First-principles data

Crystal	System	Theory	Remark	ΔS_sub(298 K, 1 bar) [J/(mol K)]
solid Tl(C12H28NP2S2) (C12H28NP2S2 has SMILES CC(C)P(=S)(N=P([S-])(C(C)C)C(C)C)C(C)C)	molecular crystal, space group P-1, 2 formula units per primitive cell	rev-vdW-DF2	this method missed its lab check on differences between like compounds; probably too high, as the crystal has no thermal expansion or disorder; the crystal's vibrations may need more k-points	249
the sublimation 2 BiBr3(s) → Bi2Br6(g)	layered structure, space group C2/m, 2 formula units per primitive cell	rev-vdW-DF2	this method missed its lab check on differences between like compounds; probably too high, as the crystal has no thermal expansion or disorder	236
sublimation 1/2 Ga2(C7H10F6NO2)2(Me)4(s) → GaC9F6H16NO2(g) (C7H10F6NO2 has SMILES COCCNCC([O-])(C(F)(F)F)C(F)(F)F)	molecular crystal, space group P21/c, 2 formula units per primitive cell, hypothetical packing copied from the In analogue	rev-vdW-DF2	this method missed its lab check on differences between like compounds; probably too high, as the crystal has no thermal expansion or disorder; the molecule's bonds changed as the crystal relaxed, so its structure may be wrong	240
direct conversion of solid Pt2(CO)2Cl4 into Pt2(CO)2Cl4 vapor	molecular crystal, space group P42/m, 2 formula units per primitive cell	rev-vdW-DF2	this method missed its lab check on differences between like compounds; probably too high, as the crystal has no thermal expansion or disorder	216
sublimation 1/2 Al2(C4H11OSi)2(CH2SiMe3)4(s) → AlC12H33OSi3(g) (C4H11OSi has SMILES C[Si](C)(C)C[O-], CH2SiMe3 has SMILES C[Si](C)(C)[CH2-])	molecular crystal, space group P-1, 2 formula units per primitive cell, hypothetical packing copied from the Ga analogue	rev-vdW-DF2	this method missed its lab check on differences between like compounds; probably too high, as the crystal has no thermal expansion or disorder	282
solid C3H12BN (SMILES [BH3-][NH2+]CCC)	molecular crystal, space group P21/c, 4 formula units per primitive cell	rev-vdW-DF2	this method missed its lab check on differences between like compounds; probably too high, as the crystal has no thermal expansion or disorder	184
solid C3H9B3Cl9N3Si3 (SMILES Cl[Si](Cl)(Cl)CB1NB(C[Si](Cl)(Cl)Cl)NB(C[Si](Cl)(Cl)Cl)N1)	molecular crystal, space group R3c, 2 formula units per primitive cell	rev-vdW-DF2	this method missed its lab check on differences between like compounds; probably too high, as the crystal has no thermal expansion or disorder	261